We ran PBEsol on 4H-strontium manganite in P63/mmc, No. 194 (uniaxial ε_[1-100] = +2.4%, ε_⊥ = 0) (remark: not the ground state) and found that its ⟨d_NN⟩ is 2.055 Å, its minimum distance from Sr to its nearest neighbors is 2.711 Å and its maximum first-shell bond length around strontium is 2.876 Å.